phonons alone in r2SCAN, at 300 K gives hexagonal Ti3GeN2 (space group No. 194) an electron λ_mfp (300 K, r2SCAN, any SOC correction applied) of 3.8 nm and a phonon-limited electrical resistivity at 300 K of 43.01 uOhm cm.